formula & case & method & remark & result \\
\hline
methylated amorphous SiO2 as a model for SiOCH, with 2.8 Si–CH3 nm⁻² and 1.4 OH nm⁻² & dicarbonyl(cyclopentadienyl)(ethyl)ruthenium adsorbed on a full inhibitor layer of (dimethylamino)trimethylsilane (bound by SiMe3(NMe2) + H* → SiC3H9* + C2H7N; 0.7 per nm²), 1.45 nm² periodic slab, gas held at 10 Pa & transition-state theory on ωB97M-V//r2SCAN+rVV10 & not checked against measurements; one patch of a glass that a learned potential made; the slab may have a lower form; with estimated vibrations & log10 of the equilibrium fractional coverage of the molecular (non-dissociated) precursor state at 250 °C, ignoring its reactions -8.2 \\
clean W(110) & MoO2Cl2 adsorbed on a full inhibitor layer of 3-hexyne (bound by hexyne → C6H9* + ½ H2; 3.4 per nm²), 1.48 nm² periodic slab, gas held at 10 Pa & transition-state theory on rev-vdW-DF2//r2SCAN+rVV10 & not checked against measurements; with estimated vibrations & log10 of the equilibrium fractional coverage of the molecular (non-dissociated) precursor state at 400 °C, ignoring its reactions -9.5 \\
clean Cu(111) & tetrakis(dimethylamido)hafnium adsorbed on a full inhibitor layer of hexanethiol (bound by HexSH → C6H13S* + ½ H2; 6.1 per nm²), less one molecule per cell,, 1.48 nm² periodic slab, gas held at 10 Pa & transition-state theory on optB88-vdW//r2SCAN+rVV10 & not checked against measurements; with estimated vibrations & log10 of the equilibrium fractional coverage of the molecular (non-dissociated) precursor state at 250 °C, ignoring its reactions -8.2 \\
amorphous Al2O3 with 7.2 OH per nm², carrying the product of O-H* + Ru(tmm)(CO)3 → O-Ru(CO)3(tmm·H)* & H2 adsorbed, 1.11 nm² cell, gas at 10 Pa & transition-state theory on r2SCAN+rVV10 & not checked against measurements; one patch of a glass that a learned potential made; the precursor's own reaction is doubtful; the slab has a lower form & log10 of the equilibrium fractional coverage of the molecular (non-dissociated) precursor state at 250 °C, ignoring its reactions -7.6 \\
clean Ru(0001) & thiophene adsorbed, 1.01 nm² periodic slab, gas held at 10 Pa & transition-state theory on rev-vdW-DF2//r2SCAN+rVV10 & this method missed its lab check on desorption & log10 of the equilibrium fractional coverage of the molecular (non-dissociated) precursor state at 250 °C, ignoring its reactions 0.0 \\
Cu2O(100) with 5.6 bridging OH per nm² (a model of copper's native oxide) & bis(cyclopentadienyl)ruthenium adsorbed, 1.43 nm² cell, gas at 10 Pa & transition-state theory on HSE06-D3(BJ)//r2SCAN+rVV10 & not checked against measurements & log10 of the equilibrium fractional coverage of the molecular (non-dissociated) precursor state at 250 °C, ignoring its reactions -4.1 \\
β-Si3N4(0001) with 6.0 OH and 6.0 NH per nm² & bis(ethylcyclopentadienyl)ruthenium adsorbed, 1.50 nm² cell, gas at 10 Pa & transition-state theory on ωB97M-V//r2SCAN+rVV10 & not checked against measurements; the slab has a lower form & log10 of the equilibrium fractional coverage of the molecular (non-dissociated) precursor state at 250 °C, ignoring its reactions -5.4 \\
amorphous HfO2 film surface with an areal OH density of 6.7/nm² & tetrakis(dimethylamido)hafnium adsorbed on a full inhibitor layer of trimethoxy(propyl)silane (bound by Si(nPr)(OMe)3 + H* → SiC5H13O2* + CH4O; 2.5 per nm²), 1.19 nm² periodic slab, gas held at 10 Pa & transition-state theory on ωB97M-V//r2SCAN+rVV10 & not checked against measurements; one patch of a glass that a learned potential made; with estimated vibrations & log10 of the equilibrium fractional coverage of the molecular (non-dissociated) precursor state at 250 °C, ignoring its reactions -8.6 \\
bare TiN(100) surface & (1-ethyl-1,4-cyclohexadiene)(ethylbenzene)ruthenium adsorbed on a full inhibitor layer of pyridine (bound by pyridine → C5H4N* + ½ H2; 4.5 per nm²), less one molecule per cell,, 1.78 nm² periodic slab, gas held at 10 Pa & transition-state theory on rev-vdW-DF2//r2SCAN+rVV10 & not checked against measurements; its electronic state is in doubt; with estimated vibrations & log10 of the equilibrium fractional coverage of the molecular (non-dissociated) precursor state at 250 °C, ignoring its reactions -10.8 \\
bare Co(0001) & MoF6 adsorbed, 0.84 nm² cell, gas at 10 Pa & transition-state theory on r2SCAN+rVV10 & - & log10 of the equilibrium fractional coverage of the molecular (non-dissociated) precursor state at 250 °C, ignoring its reactions 0.0 \\